Within r2SCAN+rVV10, the (111) surface of KAg$_3$Te$_2$ in No. 12 is found to have a γ$_{surf}$ of 0.39 J/m^2.
Within r²SCAN, the (31$\bar{1}$) surface of Cr$_3$Rh$_7$ in No. 12 is found to have a γ$_{surf}$ of 2.49 J/m^2.
The (10$\bar{1}$3) surface of YZnGe in No. 194 was studied in r2SCAN+rVV10, where its γ$_{surf}$ equals 1.51 J/m^2.
Within r²SCAN, the (130) surface of CaFe$_3$O$_5$ in No. 63 is found to have a γ$_{surf}$ of 0.82 J/m^2.
The (01$\bar{1}$5) surface of Zr$_2$PS in No. 160 was studied in r²SCAN, where its γ$_{surf}$ equals 0.86 J/m^2.
The (101) surface of L10 FePt was studied in r²SCAN, where its γ$_{surf}$ equals 1.85 J/m^2.
Within r2SCAN+rVV10, the (0001) surface of TlYS$_2$ in No. 166 (remark: may be polar) is found to have a γ$_{surf}$ of 0.94 J/m^2.
The (31$\bar{1}$) surface of Cu$_2$CdSnTe$_2$Se$_2$ in No. 5 was studied in r2SCAN+rVV10 (remark: may be polar), where its γ$_{surf}$ equals 0.51 J/m^2.
Within r2SCAN+rVV10, the (101) surface of ZrCoP in No. 62 (no spin) is found to have a γ$_{surf}$ of 2.34 J/m^2.
Within r²SCAN, the (101) surface of LuCuAsO in No. 129 is found to have a γ$_{surf}$ of 0.92 J/m^2.
The (110) surface of CuIn$_3$Se$_5$ in No. 1 was studied in r²SCAN, where its γ$_{surf}$ equals 0.44 J/m^2.
The (02$\bar{1}$) surface of PdS$_2$Cl$_6$ in No. 2 was studied in r2SCAN+rVV10, where its γ$_{surf}$ equals 0.16 J/m^2.
The (110) surface of Fe$_3$Co$_7$ in No. 123 was studied in r²SCAN, where its γ$_{surf}$ equals 2.61 J/m^2.
The (101) surface of SrLu$_2$O$_4$ in No. 62 was studied in r²SCAN, where its γ$_{surf}$ equals 1.43 J/m^2.
The (01-15) surface of Zn2NiSeO6 in R3 was studied in r2SCAN+U, where its γ$_{surf}$ equals 1.19 J/m^2.
Within r²SCAN, the (01$\bar{1}$1) surface of Li$_3$MgAu$_2$ in No. 164 is found to have a γ$_{surf}$ of 0.72 J/m^2.